GGA-PBEsol gives a (11-20)-oriented hexagonal NaSnN surface in No. 186 (film thickness 10.0 Å) a CBM depth below vacuum of 2.76 eV.
GGA-PBEsol predicts that a (11-20)-oriented rhombohedral MgZnO2 surface in No. 160 (film thickness 8.1 Å) has a CBM depth below vacuum of 3.67 eV.